Calculated properties

a free-standing (100) film of 6 cation layers cut from monoclinic (P21/c) ZrO2, with 2 × (O replaced by NH) on each face per 28 Å² cell; r2SCAN+rVV10 (remark: not checked against measurements); surface stress component parallel to the 5.23 Å lattice vector (positive = tensile): -0.79 N/m; surface stress component perpendicular to the 5.23 Å axis (positive in tension): -1.40 N/m; absolute in-plane shear surface stress parallel to the 5.23 Å cell edge: 0.76 N/m